Computed values

* CuPt-ordered GaInSb2, neutral Ga_Sb defect (next to 1 Ga and 3 In), vs. pure elements, 28 atoms/cell: revPBE+D3(BJ) (remark: doubtful: it includes the strain energy of another functional's geometry) defect formation energy 1.23 eV
* AlAs6Ga2In3 in Cm, #8, neutral V_Ga defect (site 2 of 2), vs. pure elements, 36 atoms/cell: MACE-MPA-0+D3(BJ) (machine-learned potential) defect formation energy 2.56 eV
* titanium nitride in I4/mmm, #139, neutral V_Ti defect, 32-atom supercell at -1% equibiaxial strain parallel to (001), N-rich growth conditions: GGA-PBEsol defect formation energy -0.08 eV
* AlIn4P5 in Cm, #8, neutral V_P defect (site 1 of 5), vs. pure elements, 30 atoms/cell: r²SCAN defect formation energy 2.84 eV
* Al9Nb3Ti4 in P4/mmm, #123, neutral V_Al defect (next to 8 Al and 4 Ti), vs. pure elements, 32 atoms/cell: SevenNet-0 (machine-learned potential) defect formation energy 1.57 eV
* δ-molybdenum mononitride in P6_3mc, #186, neutral N_i defect, 32-atom cell, N-rich growth conditions: PET-MAD-S 1.6 (machine-learned potential) defect formation energy 6.85 eV
* GaAl2InO6 in R3, neutral Ga-on-Al antisite (site 2 of 2), 40-atom cell, from the pure elements: PET-OMat-S (machine-learned potential) defect formation energy 2.88 eV
* Al3Ga2P5 in Cm, #8, neutral V_Ga defect (site 1 of 2), vs. pure elements, 30 atoms/cell: GGA-PBEsol (remark: doubtful) defect formation energy 4.72 eV
* MgO8P2Si in Amm2, #38, neutral V_P defect (site 1 of 2), vs. pure elements, 24 atoms/cell: PBEsol+D3 (remark: doubtful: it includes the strain energy of another functional's geometry) defect formation energy 8.65 eV
* Al2SSe in Pmn2_1, #31, neutral Se_S defect, vs. pure elements, 32 atoms/cell: SevenNet-0 (machine-learned potential) defect formation energy 0.35 eV
* rhombohedral bismuth ferrite in R3c, #161, neutral V_Fe defect, vs. pure elements, 30 atoms/cell: r2SCAN+rVV10 (remark: doubtful: it includes the strain energy of another functional's geometry) defect formation energy 5.30 eV
* Ge3N8Si3 in Imm2, #44, neutral V_Si defect (4-fold site), vs. pure elements, 28 atoms/cell: MACE-MPA-0 (machine-learned potential) defect formation energy 7.98 eV
* BiGa2O6Y in R3, #146, neutral O_i defect, vs. pure elements, 30 atoms/cell: MACE-MPA-0 (machine-learned potential) defect formation energy 1.03 eV
* N8Sc5Y3 in Pmm2, #25, neutral Sc_Y defect (site 1 of 2), vs. pure elements, 32 atoms/cell: PET-OMat-S (machine-learned potential) defect formation energy -0.46 eV
* HfN3Ti2 in Immm, #71, neutral Hf_Ti defect, vs. pure elements, 30 atoms/cell: PET-MAD-S 1.6 (machine-learned potential) defect formation energy 0.15 eV
* delta-hafnium nitride, neutral V_Hf defect, 32-atom cell, N-rich growth conditions: GGA-PBE (remark: doubtful: it includes the strain energy of another functional's geometry) defect formation energy -1.68 eV